ordered SnSe₀.₂Te₀.₈ in R3̄m, #166 | MACE-MPA-0 (machine-learned potential) | ΔEf: -0.33 eV atom⁻¹
CdPb₃S₃Se₃Zn₂ in Cm, #8 | DFT-r2SCAN | ΔEf: -0.63 eV atom⁻¹
In6GaP7 in R3 | DFT-HSE06 | ΔEf: -0.34 eV atom⁻¹
Ti3SnO in Pm-3m | optB88-vdW (remark: doubtful: it includes the strain energy of another functional's geometry) | ΔEf: -1.29 eV atom⁻¹
ordered Al₀.₅In₁.₅Ge₂O₇ in R3̄m, #166 | DFT-PBEsol | ΔEf: -1.84 eV atom⁻¹
Cs₂F₆Ge in Fm3̄m, #225 | DFT (LDA) | ΔEf: -2.99 eV atom⁻¹
Ru2BC in P-6m2 | DFT-HSE06 (remark: doubtful: it includes the strain energy of another functional's geometry) | ΔEf: 0.03 eV atom⁻¹
Al₅Cu₂Ru₃ in P2/m, #10 | PET-OMat-S (machine-learned potential) | ΔEf: -0.57 eV atom⁻¹
ordered Mg₀.₅Cd₀.₅InCl₃ in R3, #146 | DFT-r2SCAN | ΔEf: -1.41 eV atom⁻¹
Cr2NiAg in P4/mmm | DFT (LDA) | ΔEf: 0.44 eV atom⁻¹
GeNiRhSi₃ in Pm, #6 | optPBE-vdW (remark: doubtful: it includes the strain energy of another functional's geometry) | ΔEf: -0.25 eV atom⁻¹
Ir3Ni2GeSi4 in Amm2 | DFT-PBEsol | ΔEf: -0.36 eV atom⁻¹
MgAu5P in P4/mmm | MS-B86bl | ΔEf: -0.16 eV atom⁻¹
GaLaO₃ in Pm3̄m, #221 | mBEEF | ΔEf: -2.90 eV atom⁻¹
NiCuZn2Se4 in I-42m | AM05 (remark: doubtful: it includes the strain energy of another functional's geometry) | ΔEf: -0.33 eV atom⁻¹
B₆Ba in Pm3̄m, #221 | DFT-r2SCAN | ΔEf: -0.50 eV atom⁻¹; vs observed: formation enthalpy = -79.6 kcal/mol (298 K)
HfRh₃Zr₂ in Immm, #71 | DFT-PBEsol | ΔEf: -0.85 eV atom⁻¹
Ca₂GeSe₄ in Cmmm, #65 | DFT-PBEsol | ΔEf: -1.12 eV atom⁻¹
Sn3ZnS4 in Pm-3m | DFT-PBEsol | ΔEf: -0.39 eV atom⁻¹
Mo₆NbTa₂ in C2/m, #12 | DFT-HSE06 | ΔEf: -0.12 eV atom⁻¹
BC₃Ta₃ in Imm2, #44 | DFT-HSE06 | ΔEf: -0.21 eV atom⁻¹
AgAsF₄ in P4/mmm, #123 | DFT-r2SCAN | ΔEf: -1.65 eV atom⁻¹
Au₉MnNi₂ in P4/mmm, #123 | DFT-r2SCAN (remark: doubtful: it includes the strain energy of another functional's geometry) | ΔEf: 0.01 eV atom⁻¹
Ni2CrTaO6 in R3 | OFR2 (remark: doubtful: it includes the strain energy of another functional's geometry) | ΔEf: -1.92 eV atom⁻¹
Ba₂O₆SnTa in P4/mmm, #123 | MS-PBEl | ΔEf: -2.50 eV atom⁻¹
Cu₂HgS₄Ti in I4̄2m, #121 | DFT-PBEsol | ΔEf: -0.63 eV atom⁻¹
Ba₂IrS₆Sr in Fm3̄m, #225 | vdW-DF-cx (remark: doubtful: it includes the strain energy of another functional's geometry) | ΔEf: -1.39 eV atom⁻¹
ordered Sr₀.₅Ca₀.₅O₂ in C2/m, #12 | DFT-r2SCAN | ΔEf: -2.14 eV atom⁻¹
Al₅Co₂Ni₂Pt in C2/m, #12 | DFT-PBEsol | ΔEf: -0.70 eV atom⁻¹
Al₂AuCo₂IrMn₂ in Imma, #74 | DFT-PBEsol | ΔEf: -0.29 eV atom⁻¹
Mg4Bi2N in I4/mmm | TM | ΔEf: -0.42 eV atom⁻¹
HgSSn in P3m1, #156 | DFT-PBEsol (remark: doubtful: it relaxed to a cell whose proportions differ from the given one's by over 8%) | ΔEf: -0.23 eV atom⁻¹